At the r2SCAN on r2SCAN+rVV10 geometries level, a free-standing (100) slab of antipolar orthorhombic (Pbca) Hf$_{0.5}$Zr$_{0.5}$O$_2$ with 2 cation layers (indexed on a 10.0 × 5.2 × 5.1 Å cell, Hf and Zr in alternate planes, bare) (remark: not checked against measurements; it may have no barrier to the lower form; only metastable) shows a surface formation energy (mean of both faces) of 1.8 J/m², a total energy relative to the bulk m-phase (P21/c) of 1553.1 meV per cation and an absolute vacuum-level difference between the two surfaces of 0.00 eV.
According to DFT-r2SCAN, the fcc Cu Σ19(331)[1-10] STGB containing a solute P atom (one solute atom per 1.11 nm²) (remark: not checked against measurements) has an E(solute at its most stable site on either fracture surface) − E(solute on a substitutional site in bulk Cu) of -1.42 eV.
At the rev-vdW-DF2 level, the conversion of adsorbed AlH(CH$_3$)$_2$Cl and adsorbed NiCl into adsorbed Al(CH$_3$)$_2$Cl and adsorbed NiHCl on Al-terminated NiAl(100) (remark: further bonds break past the saddle) shows a d$_{TS}$(Al-H), breaking bond of 1.74 Å, a H-Ni bond length in the transition state (forming bond) of 3.12 Å, an imaginary frequency of the transition state (magnitude, rigid slab) of 206 cm⁻¹, a net charge on the adsorbate at the saddle point (Bader partitioning) of -2.96 e and a ZPE(TS) − ZPE(reactant state) of -0.04 eV.
According to DFT-r2SCAN, an ordered alloy with Sn substituting for 1 of 16 Ge atoms in Ge [Fd-3m] (neutral Ge15Sn cell of symmetry F-43m, in shear on (111) along [11-2], other stresses relaxed) has a Ge-Sn bond length (most elongated bond of this type) under a shear strain of 0% of 2.573 Å, a Ge-Sn bond length (most elongated bond of this type) under a shear strain of 1.4% of 2.575 Å, a Ge-Sn bond length (most elongated bond of this type) under a shear strain of 3.5% of 2.581 Å, a Ge-Sn bond length (most elongated bond of this type) under a shear strain of 7% of 2.589 Å, a Ge-Sn bond length (most elongated bond of this type) under a shear strain of 10.5% of 2.598 Å and a Ge-Sn bond length (most elongated bond of this type) under a shear strain of 14% of 2.607 Å.
At the DFT-r2SCAN level, an O atom (bonded to 2 Ga and 1 Zn; 3.67 Å from the defect) at an O vacancy holding two H (charge +2; as one H on metal and a hydroxyl; the missing O was bonded to 2 Ga and 1 Zn; nearest metals Ga at 1.8 Å, Ga at 1.9 Å, Zn at 3.2 Å, Ga at 3.4 Å and Ga at 3.5 Å) in Ga-Zn-O in the amorphous phase (Ga:Zn at. ratio 2:1) (remark: not checked against measurements; a learned potential made the glass; without the cell's charged background, about 0.2 eV higher per unit of positive charge; with the core hole its sign may differ) shows an initial-state oxygen 1s core-electron binding energy minus its mean value in the film without defects of 0.21 eV and an O 1s BE shift (initial state only, same atom, defective minus pristine) of 0.04 eV.
At the optB88-vdW on rev-vdW-DF2 geometries level, an ordered monolayer of C6H6O (R-OH → RO* + H*, R = phenyl, H* on a surface anion) on uncoated hexagonal La$_2$O$_3$ (0001) (4.99 molecules per nm², 2 per cell) (remark: not checked against measurements; includes a rearrangement of the surface) shows an average reaction energy per adsorbate (uncoated surface and gas as reference, negative = favourable) of -1.85 eV.
At the DFT-r2SCAN level, one Cl atom captured by the V monovacancy in V$_2$AlC [P6$_3$/mmc] (Cl next to 3 V, one Al atom moved from its own site to a site of V, including the vacancy's formation, Cl taken from HCl with release of H2, removed V referred to the pure element) (remark: not checked against measurements) shows a solution energy without ZPE correction of 4.43 eV and a heat of solution with zero-point correction of 4.44 eV.
According to r2SCAN-D4//ωB97X-D3(BJ), the protonolysis reaction TaF$_5$(g) + CH$_3$CH$_2$OH(g) → Ta(CH$_3$CH$_2$O)F$_4$(g) + HF(g) (remark: the same calculation in ωB97M-V missed its lab check on transition metals' reaction enthalpies) has an enthalpy of reaction at 298 K of 10.0 kJ/mol.
According to transition-state theory on r2SCAN+rVV10, a Cu monomer at a close-packed step on Pt(100) (remark: this method missed its lab check on barriers; the program warned about an electronic state) has a step-down hop rate per path at 25 °C of 0.0021 s⁻¹, a step-down hop rate per path at 100 °C of 2.4 s⁻¹, a step-down hop rate per path at 250 °C of 7700 s⁻¹ and a step-down hop rate per path at 400 °C of 670000 s⁻¹.
At the transition-state theory on HSE06-D3(BJ)//r2SCAN+rVV10 level, the reaction O-Mn(EtCp)* + H2O + H2O → O-Mn(OH)* + EtCpH + H2O (co-reactant's ligand exchange; following O-H* + Mn(EtCp)2 → O-Mn(EtCp)* + EtCpH; the grafted Mn is bonded to one O and one OH of the surface) on α-cristobalite SiO$_2$(101) terminated by 4.9 non-geminal single silanol groups per nm² (1.63 nm² cell) (remark: r2SCAN+rVV10 missed its lab check on barriers; the products lie above the transition state) shows a log10 of the rate constant in s⁻¹ from the adsorbed state at 100 °C of -1.7, a log10 of the rate constant in s⁻¹ from the adsorbed state at 200 °C of 1.2, a log10 of the rate constant in s⁻¹ from the adsorbed state at 300 °C of 3.1 and a log10 of the rate constant in s⁻¹ from the adsorbed state at 400 °C of 4.4.
At the rev-vdW-DF2//r2SCAN+rVV10 level, SiHMe3 adsorbed on bare bixbyite Y2O3(111) (coverage 0.52 per nm², reacted: split into SiC3H9 (on O) and H (on Y), 1 Si-H bond opened) (remark: not checked against measurements; other products may be lower) shows a reactive chemisorption energy, gas-phase reference (negative = exothermic) of -1.82 eV.
At the DFT-r2SCAN level, wurtzite AlN with Li on 4.17% of the cation sites and Hf on 8.33% of the cation sites (stress-free, one quasi-random Al42Hf4Li2N48 cell, lowest unconstrained path found for polarization reversal in 48 formula units) (remark: not checked against measurements) shows a switching barrier E$_b$ of 68.7 meV per formula unit.
According to rev-vdW-DF2, the H dissociation step SiH$_3$N(C(CH$_3$)(NCH(CH$_3$)$_2$))(CH(CH$_3$)$_2$)(ad) → SiH$_2$N(C(CH$_3$)(NCH(CH$_3$)$_2$))(CH(CH$_3$)$_2$)(ad) + H(ad) on the Co/Si-terminated CoSi$_2$(110) slab (remark: it probably has a faster way to split) has a d$_{TS}$(Si-H), breaking bond of 1.76 Å, an imaginary frequency of the transition state (magnitude, rigid slab) of 253 cm⁻¹, a net charge on the adsorbate at the saddle point (Bader partitioning) of -0.23 e and a ZPE(TS) − ZPE(reactant state) of -0.11 eV.
At the DFT-r2SCAN level, one C atom captured by the Al monovacancy in Ru$_2$Al$_3$ [I4/mmm] (the lowest of the inequivalent Al sites) (remark: not checked against measurements) shows a log₁₀ c$_v$ for 50% C trapping at 100 °C (c$_v$ in vacancies per host atom) of -31.6, a log₁₀ c$_v$ for 50% C trapping at 400 °C (c$_v$ in vacancies per host atom) of -17.7 and a log₁₀ c$_v$ for 50% C trapping at 800 °C (c$_v$ in vacancies per host atom) of -11.3.
According to DFT-r2SCAN, oxygen on the phosphorus site in GaP (charge +1, C3v symmetry) has an average O–Ga bond length (3 bonds of the defect O, 64-site supercell, single k-point) of 2.028 Å and a net spin magnetic moment of 0 μ_B.
At the ωB97M-V/SMD//B3LYP-D4 level, the second transition state in the aqueous cleavage of the Ge-O bond of GeH(GeH3)2-OH (a cluster model of germanium) by OH⁻ (3 further explicit waters, etchant at 1 mol/L, associative path; at this point: Ge-O breaks and H transfer) shows a Wiberg bond order between the central Ge and the leaving O of 0.11, an intrinsic atomic orbital partial charge on the central germanium atom of 0.57 e and an IAO partial charge of the leaving oxygen atom of -0.85 e.
According to HISS, a Si vacancy near the interface of SiO2 on Si0.5Ge0.5(001) strained to Si (0.9 Å into the Si0.5Ge0.5 from interface 1, at a site bonded to 1 Ge + 2 O + 1 Si, Fermi level at the VBM of Si0.5Ge0.5, against Si) (remark: one site in one model; not checked against measurements) has an E^f (q = -2) of 4.12 eV.
At the DD-PBE0 on HSE06 geometries level, hafnium on the zirconium site adjacent to titanium on the zirconium site in baddeleyite (ZrO$_2$) (charge -1, spin 1/2, about C1 symmetry, nucleus: Ti with 7 O at 2.03 to 2.34 Å, part of the defect and with the most spin) shows a Voronoi spin population of the atom of 0.896 electrons.
According to r2SCAN+rVV10//rev-vdW-DF2, CH3 adsorbed on Al-terminated RuAl(100) precovered with 6.5 CH3 per nm² (1.07 nm² cell) (remark: the same calculation in rev-vdW-DF2 missed its lab check on clean surfaces; the layer rearranges into a higher form than its reference, and a lower one may exist) has an E$_{ads}$ (negative if bound) of -1.65 eV and a ΔΔE_ads vs. clean surface (positive = weaker binding) of 0.47 eV.
At the r2SCAN+rVV10//rev-vdW-DF2 level, Si$_2$H$_6$ on the hfac-covered Ir(111) surface (1.9 hfac nm⁻²) (1.61 nm² cell, hfac: hexafluoroacetylacetonate) (remark: the same calculation in rev-vdW-DF2 missed its lab check on clean surfaces; an adsorbed state may be short-lived; only a state on top of the layer, and a chemisorbed one may have been missed; it may split as it lands) shows an E$_{ads}$ (negative if bound) of -0.38 eV.
According to DFT-HSE06, an O atom (bonded to 2 Si at 1.64 Å with an angle of 154°; 3.8 Å from the defect's centre; 0.3 Å into the Si from the interface) at a Si dangling bond (backed by three Si, a model of the Pb1 centre) with added S (charge -1; at the interface) in a stack of (001)Si/SiO$_2$ structure (remark: one small model of the interface) has a net charge on O from ground-state IAO population analysis of -0.90 e.
At the LC-ωPBE-D3(BJ)/SMD//B3LYP-D4 with no outer waters level, the aqueous conversion of [Ru(CH2N5)(CH3N5)(OH)2(H2O)2] (octahedral, doublet, ligand bound by 2 ring N, protonated at ring N) to [Ru(CH2N5)2(OH)(H2O)3] (octahedral, doublet, ligand bound by 2 ring N) (balanced by liquid water; ligand, in any protonation state: 5-aminotetrazolate) (remark: not checked against measurements) shows a standard Gibbs free energy change at 25 °C of 6.3 kJ/mol.
At the HSE06 on r2SCAN geometries level, a Zn atom (bonded to 3 O and 1 H; to 4 O without the defect; 1.91 Å from the defect) at an O vacancy holding one H (charge -1; as H on metal; the missing O was bonded to 1 In, 1 Ga and 1 Zn; nearest metals In at 1.6 Å, Zn at 1.9 Å, Ga at 2.1 Å, Ga at 3.1 Å and Ga at 3.3 Å) in In-Ga-Zn oxide (amorphous, 1:2:1 metal atomic ratio) (remark: such values missed their lab check; a learned potential made the glass; it may ionize in a larger cell; metals trap two of the electrons, and in HSE06 such forms are almost never as stable as charge +1; includes a lasting rearrangement of the glass) shows a ⁶⁷Zn quadrupole coupling constant (C_Q) of 15.0 MHz.
At the one-shot HSE06 on r2SCAN+rVV10 orbitals and geometries level, a free-standing (001) film of 6 cation layers cut from monoclinic (P21/c) ZrO2 (2×1 cell, bare, doped with 1 Ti for Zr per 54 Å² cell, dopants in the second cation layer) (remark: not checked against measurements; the k-mesh can miss a band edge) shows an IP (surface near the dopants) of 8.87 eV, an IP (far surface) of 8.84 eV, an E$_{vac}$ − E$_{CBM}$ at the surface near the dopants of 3.66 eV, an E$_{EA}$ at the face opposite the dopant side of 3.63 eV and a calculated band gap (counting any surface states) of 5.2 eV.
According to ωB97X-D3(BJ), gaseous Zr(OMe)4(SMe2)⁻ (doublet, anion of: (dimethyl sulfide)tetramethoxozirconium) (remark: more diffuse functions might bind the anion more; the ion is at best metastable) has a maximum Hirshfeld α − β electron population of a single OMe ligand of 0.09 and a Hirshfeld spin population on the dimethyl sulfide ligand of 0.20.
According to HSE06//r2SCAN+rVV10, GaN(10-10) with 4.1 × 10¹⁴ NH$_2$ cm⁻² replaced by Br, starting from one NH$_2$ per top Ga and one H per top N (0.99 nm² cell) has a shift of the vacuum level from the unmodified surface, relative to the potential deep in the slab of 0.83 eV.
According to DFT-r2SCAN, O interstitial in an amorphous Ga-Zn mixed oxide (Ga:Zn = 5:1 by moles of metal) (at a site where it rests at charge 0 as a peroxide ion, with O bonded to Ga at 1.89 Å, and O bonded to Ga at 1.93 Å, Ga at 1.96 Å, Fermi level at the conduction band minimum, against ½O2) (remark: a learned potential made the glass; not checked against measurements, and a related check on crystals missed; a single hole may be bound too weakly; one site in one model; a lower form of another sort isn't counted) has a defect formation energy E^f[X^q] for q = -1 of -0.10 eV.
According to r2SCAN on r2SCAN+rVV10 geometries, intact adsorbed SiMe2(NMe2)2 on anatase TiO$_2$(001) hydroxylated to 4.7 terminal OH groups/nm² (coverage 0.78 per nm²) (remark: the real surface's full reconstruction is left out; at best metastable, as a reacted form is lower) has a vacuum level with the adsorbate relative to that of the adsorbate-free surface of -0.79 eV.
According to DFT-r2SCAN, an additional Cl atom in a-W$_2$C (in one cell, at the highest saddle of the easiest endless path, with nearby atoms W 2.38, W 2.39, W 2.41, W 2.43, C 2.55, C 2.55, C 2.60, W 2.82 Å away) (remark: a learned potential made the glass; no mode is imaginary here, as the unstable one also moves the host) has a lowest of the three Cl vibrational frequencies with host atoms fixed of 283 cm⁻¹, a frozen-host Cl vibrational frequency ν$_2$ (second of three in ascending order) of 318 cm⁻¹ and an ω$_{max}$ of the three Cl vibrational modes in the frozen-host approximation of 390 cm⁻¹.
According to HSE06 on r2SCAN geometries, an In atom (neighbours O at 2.08, 2.12 and 2.14 Å; nearest metal Zn at 3.08 Å; 2.92 Å from the defect) with the most spin in its sphere at an O vacancy holding one H (charge 0; as H on metal; the missing O was bonded to 2 Ga and 1 Zn; nearest metals Ga at 1.8 Å, Ga at 1.8 Å, In at 3.0 Å, Zn at 3.1 Å and Zn at 4.0 Å) in InGaZnO$_4$ in a low-density amorphous state at 5.24 g/cm³ (remark: not checked against measurements; a learned potential made the glass; this method's Ga and In couplings were 30 to 70% too small in two measured radicals; the isotropic part lacks core polarization; this form is never the stable one in HSE06) has an A$_{iso}$(¹¹⁵In) of 7353 MHz, a weakest principal hyperfine coupling to the indium-115 nucleus of 7244 MHz, a ¹¹⁵In A-tensor principal value (middle by absolute value) of 7247 MHz and a largest-magnitude eigenvalue of the In-115 hyperfine matrix of 7567 MHz.
At the DFT-r2SCAN level, Sn on Ge's site next to a vacancy of Si in zinc-blende SiGe [F-43m] (an ordered alloy, in its lowest form at each charge) (remark: not checked against measurements) shows an E(−1/−2) - E$_{VBM}$ of 0.50 eV, a ∂(ε(-1/-2) − E$_{VBM}$)/∂P of -2 meV/GPa and a d[E$_C$ − ε(-1/-2)]/dP of -15 meV/GPa.
According to DFT-r2SCAN, a Ga atom (bonded to 4 O; to 5 O without the defect; 3.05 Å from the defect) at an O vacancy holding one H (charge -1; as H on metal; the missing O was bonded to 1 Ga and 3 Zn; nearest metals Ga at 1.8 Å, Zn at 2.6 Å, Zn at 2.6 Å, Zn at 2.7 Å and Ga at 2.8 Å) in Ga-Zn-O in the amorphous phase (Ga:Zn at. ratio 1:1) (remark: such values missed their lab check; a learned potential made the glass; metals trap two of the electrons; includes a lasting rearrangement of the glass) has a nuclear quadrupole coupling constant C_Q of ⁷¹Ga of 22.3 MHz and an asymmetry parameter η of the electric field gradient tensor of 0.45.